Calculated properties

| compound | space group | case | functional | remark | enthalpy of formation [eV per atom] |
|---|---|---|---|---|---|
| Ru4Cu3O12 | Im-3 | - | TM | doubtful: it includes the strain energy of another functional's geometry | -0.9 |
| ordered Sn0.5Ge1.5O3 | R3 | - | rev-vdW-DF2 | - | -1.6 |
| ZrHf4C2N3 | I4mm | - | PET-OMat-S (machine-learned potential) | - | -1.5 |
| SnPdSe4 | C2/m | isolated sheet, layer count 1 | rVV10 | - | -0.2 |